Simulation summary

MgNi₂Be₃ (P6/mmm, No. 191) by r²SCAN => crystallographic density D_x 4.36 g/cm^3, energy relative to the most stable decomposition products 88 meV/atom, cohesive energy 3.98 eV atom⁻¹, total density of states (TDOS) at E_F 0.35 per eV per atom
K4BaP2 (R-3m) by r²SCAN => crystallographic density D_x 2.55 g/cm^3, energy relative to the most stable decomposition products 80 meV/atom, cohesive energy 2.25 eV atom⁻¹
silver(II) oxide (P4₂/mmc, No. 131) by HSE => crystallographic density D_x 7.05 g/cm^3 [measured: AgO (P21/c): density 7.483 g/cm³ (298 K)]
LiLaGeS₄ (Ama2, No. 40) by r2SCAN+rVV10 => crystallographic density D_x 3.69 g/cm^3, energy relative to the most stable decomposition products -10 meV/atom, cohesive energy 4.65 eV atom⁻¹
ReGa₄ (Im3̄m, No. 229) by r²SCAN => crystallographic density D_x 8.11 g/cm^3, cohesive energy 3.92 eV atom⁻¹, total density of states (TDOS) at E_F 0.359 per eV per atom
O3-NaScO2 (R-3m) by GGA-PBEsol => crystallographic density D_x 3.59 g/cm^3
CsCl3 (R-3m) by r2SCAN+rVV10 => crystallographic density D_x 3.24 g/cm^3, energy relative to the most stable decomposition products -23 meV/atom, cohesive energy 2.51 eV atom⁻¹
spinel MgRh₂O₄ by r²SCAN => crystallographic density D_x 6.26 g/cm^3, energy relative to the most stable decomposition products -8 meV/atom, cohesive energy 4.92 eV atom⁻¹
cubic KBH4 (F-43m) by r2SCAN+rVV10 => crystallographic density D_x 1.27 g/cm^3, energy relative to the most stable decomposition products 7 meV/atom, cohesive energy 3.22 eV atom⁻¹ [measured: density 1.178 g/cm³ (cubic)]
KAuPo (P4/nmm, No. 129) by r2SCAN+rVV10 => crystallographic density D_x 7.84 g/cm^3, energy relative to the most stable decomposition products 155 meV/atom, cohesive energy 2.83 eV atom⁻¹, total density of states (TDOS) at E_F 0.06 per eV per atom
CaHf₂N₃ (P3̄m1, No. 164) by r2SCAN+rVV10 => crystallographic density D_x 9.82 g/cm^3, energy relative to the most stable decomposition products -10 meV/atom, cohesive energy 6.94 eV atom⁻¹, total density of states (TDOS) at E_F 0.17 per eV per atom
SrGeTeS (Pmn21) by r²SCAN => crystallographic density D_x 4.75 g/cm^3, cohesive energy 3.93 eV atom⁻¹